Pd8Zn2Se (space group P4/mmm), neutral Se vacancy (V(Se)), 44-atom cell | HSE06 | density of states within about 0.4 eV of the Fermi level 0.541 states/eV per atom
Hf3TiPt6Ni6 (space group Fmm2) | r²SCAN (remark: doubtful: the average over energy may be far from the value at the Fermi level itself, and can even change the other way) | density of states within about 0.4 eV of the Fermi level 0.362 states/eV per atom
TaOs (space group C2/c) | rMS-RPBEl | density of states within about 0.4 eV of the Fermi level 0.625 states/eV per atom
Ti2Ni2Zn3 (space group R-3m), Co incorporated on the Ni sublattice (Co(Ni)), 1 in 8 | r²SCAN | density of states within about 0.4 eV of the Fermi level 0.456 states/eV per atom
Zr6MnSi2 (space group P31m) | r²SCAN | density of states within about 0.4 eV of the Fermi level 1.017 states/eV per atom
W3VS7Se (space group Pm), neutral S vacancy (Vac(S)) (site 1 of 7), 24-atom cell | TM | density of states within about 0.4 eV of the Fermi level 0.259 states/eV per atom | spin polarisation near the Fermi level -9.84 % | net spin moment of the cell 1.242 μB | largest spin moment on one atom 0.655 μB
Co2Ni3Cu2 (space group I4mm), neutral Co vacancy (V(Co)) (next to 4 Co and 8 Ni), 35-atom cell | r²SCAN | density of states within about 0.4 eV of the Fermi level 0.812 states/eV per atom | spin polarisation near the Fermi level -63.78 % | net spin moment of the cell 26.72 μB | largest spin moment on one atom 2.047 μB
Hf12Al3Sn (space group P4/mmm), neutral Sn antisite on the Al site (Sn(Al)) (site 2 of 2), 32-atom cell | PBEsol | density of states within about 0.4 eV of the Fermi level 0.858 states/eV per atom